| Crystal | Case | Functional | Remark | Gibbs free energy of reaction at 25 °C with each gas at 1 bar [eV] | Gibbs free energy of reaction at 400 °C with each gas at 1 bar [eV] | Gibbs free energy of reaction at 900 °C with each gas at 1 bar [eV] |
|---|---|---|---|---|---|---|
| amorphous hydrogenated silicon carbonitride (a-SiCN:H) containing 39 at.% hydrogen (Si₃₆N₂₂C₂₈H₅₄ model) | reaction Si-N + H2S → Si-SH + H-N of one molecule with one Si-N bond, at one 1.71 Å bond picked for a low transition state, with the attacked Si bonded to 4 N, and the leaving N to 1 H and 2 Si at angles of 112° and 127° to the bond | r²SCAN+rVV10 | this method missed its lab check on reaction energies; the glass is a bond-switching model; the attacked bond doesn't fully break; the product is barely a minimum | 0.78 | 1.39 | 2.17 |
| Si₂₇C₁₈O₄₅H₅₄ supercell representing low-k OSG (SiCOH) with 2 terminal methyls per 3 Si | reaction Si-O + H2 → Si-H + H-O of one molecule with one Si-O bond, at one 1.63 Å bond picked for a low product, with the attacked Si bonded to 3 O and 1 C, and the leaving O to 2 Si at an angle of 140° to the bond | r²SCAN+rVV10 | this method missed its lab check on reaction energies; the glass is a bond-switching model | 1.37 | 1.84 | 2.45 |